1T-ZrTe2 (P-3m1), Rh-on-Zr substitution (Rh_Zr), 1 in 9 | r2SCAN+D3(BJ) | lattice parameter a: 3.947 Å | unit-cell edge length c: 6.711 Å | average distance from the dopant site to its 6 nearest neighbors: 2.746 Å | change in average atomic volume: -1.940 %
Heusler FeCo2Ge, Pb-on-Fe substitution (Pb_Fe), 1 in 8 | DFT (r2SCAN) | lattice parameter a: 5.767 Å | average distance from the dopant site to its 8 nearest neighbors: 2.593 Å | change in average atomic volume: 3.378 %